DFT results

RuFeSe4 (space group P2/m) / MACE-MPA-0 (machine-learned potential) / formation energy: -0.33 eV/atom
RuFeSi4 (space group R-3m, #166) / PBE (remark: doubtful: it includes the strain energy of another functional's geometry) / formation energy: -0.27 eV/atom
Na3Fe3PdO8 (space group R-3m) / PET-OMat-S (machine-learned potential) (remark: not the ground state; without LO-TO splitting) / highest zone-center phonon frequency: 527 cm-1
CoPtNiAl (space group Pmmm) / EAM (force field) / bulk modulus: 159 GPa
La2O3 (lanthanum(III) oxide) (space group Pnma, #62) / MACE-MPA-0 (machine-learned potential) / energy relative to the Ia-3 structure: 103.7 meV/atom
SiCO4 (space group C2221, #20), uniaxial [001] strain of -3.6% / PBE+D3 / mean electron effective mass: 0.57 m_e
In2PtBi2 (space group C2/c, #15), under biaxial strain of +1.2% in the (001) plane / PBE / volume: 26.8 Å³/atom
AlB2P2As (space group Imm2), -1% uniaxial strain along [010] / PBEsol / volume: 14.8 Å³/atom
NbSF2 (space group P4/mmm, #123) / revPBE / bulk modulus: 100 GPa
Sb2Al3P2As3 (space group R3m, #160) / r²SCAN (remark: doubtful: it includes the strain energy of another functional's geometry) / formation energy: -0.17 eV/atom
FePtNi2 (space group Pmm2, #25), under biaxial strain of -4.5% in the (001) plane / PBE / lattice constant a: 3.494 Å / lattice constant b: 3.546 Å / lattice constant c: 7.730 Å / density: 12.77 g/cm³ / mean distance to the nearest neighbour: 2.489 Å / shortest distance from Fe to its first shell of neighbours: 2.489 Å
Ga4P3Bi (space group P-4m2, #115) / PBE / theoretical band gap: 0.00 eV
CoCu (space group P-6m2, #187), under biaxial strain of +2.25% in the (10-10) plane / PBEsol / net magnetic moment: 0.79 μB/atom
Pt3TeSe5 (space group P3m1) / optB88-vdW (remark: doubtful: it includes the strain energy of another functional's geometry) / formation energy: -0.32 eV/atom
HfZrCN (space group P2/m), P2/m order with 67% unlike pairs / SevenNet-l3i5 (machine-learned potential) / volume: 12.4 Å³/atom
InAl2Sb3 (space group I-4m2, #119) / PET-MAD-S 1.6+D3(BJ) (machine-learned potential) / lowest optical phonon at the zone centre (negative if imaginary): 45.43 cm⁻¹
Zn7S4Se3 (space group R3m, #160) / MACE-MPA-0 (machine-learned potential) / formation energy: -0.77 eV/atom
Si4C3Ge (space group P63mc, #186), uniaxial [0001] strain of -3% / PET-OMat-S (machine-learned potential) / energy relative to the unstrained cell: 14.33 meV/atom / uniaxial stress, positive in tension: -12.11 GPa
TaNbC2 (space group Cm, #8) / PBE / formation energy: -0.64 eV/atom
Rb2Mg2SbBi (space group P4mm, #99), +2% axial strain along [001] at fixed cross-section / PBE / lowest optical phonon at the zone centre (negative if imaginary): 54.28 cm⁻¹
MoRuSi (space group P-62m, #189) / LDA (remark: doubtful: it includes the strain energy of another functional's geometry) / formation energy: -0.36 eV/atom
rocksalt tin monophosphide (space group Fm-3m, #225) / LDA / bulk modulus: 86 GPa
Mg3Zn3S5Se (space group P3m1, #156) / PBEsol / mean electron effective mass: 0.19 m_e
Sn3GeSSe7, two-dimensional (2D) nanosheet, +2% equibiaxial in-plane strain / PBEsol (remark: doubtful) / mean electron effective mass: 0.36 m_e